First-principles data

According to r²SCAN+D3(BJ), a Sr dopant on an In site in InSiTe$_3$ (P-31m) (12.5% Sr-doped) has a lattice parameter a of 7.101 Å, a length of lattice vector c of 7.299 Å, an average bond length at the dopant site (6 nearest neighbors) of 3.239 Å and a lattice volume change on a per-atom basis of 1.742 %. According to r²SCAN, a Pt dopant on an Au site in auricupride (AuCu$_3$) (on 1 of 8 sublattice sites) has a lattice parameter a of 3.728 Å, an average bond length at the dopant site (12 nearest neighbors) of 2.614 Å and a lattice volume change on a per-atom basis of -0.684 %. According to r²SCAN, Zn substituting for Ag in Ti3Ag2 (I4/mmm) (1 in 18) has a lattice parameter a of 3.207 Å, a length of lattice vector c of 16.43 Å, an average bond length at the dopant site (14 nearest neighbors) of 2.962 Å and a lattice volume change on a per-atom basis of -0.304 %. At the r²SCAN level, a Mg dopant on a Li site in Li$_2$VGeO$_5$ (P4/nmm) (25% Mg-doped) shows a lattice parameter a of 6.588 Å, a length of lattice vector c of 4.504 Å, an average bond length at the dopant site (4 nearest neighbors) of 2.043 Å and a lattice volume change on a per-atom basis of 2.381 %. According to r²SCAN, a Sb dopant on a Ta site (site 2 of 2) in TiTa$_2$WN$_4$ (P3m1) (12.5% Sb-doped) has a lattice parameter a of 2.907 Å, a length of lattice vector c of 11.47 Å, an average bond length at the dopant site (6 nearest neighbors) of 2.365 Å and a lattice volume change on a per-atom basis of 1.355 %. According to r²SCAN, a S dopant on a P site in ordered AlP$_{0.8}$Sb$_{0.2}$ (I-4) (on 1 of 16 sublattice sites) has a lattice parameter a of 8.850 Å, a length of lattice vector c of 5.611 Å, an average bond length at the dopant site (4 nearest neighbors) of 2.450 Å and a lattice volume change on a per-atom basis of -0.403 %. At the r²SCAN level, Sc4IrPt2Zn (R-3m) shows a lattice parameter a of 4.622 Å and a length of lattice vector c of 22.78 Å. At the r²SCAN level, Cl substituting for Se (next to 1 Cd and 3 Mg) in Mg2Cd3SSe4 (Imm2) (1 in 12) shows a lattice parameter a of 4.263 Å, a b-axis lattice constant of 21.36 Å, a length of lattice vector c of 6.037 Å, an average bond length at the dopant site (4 nearest neighbors) of 2.769 Å and a lattice volume change on a per-atom basis of 1.515 %.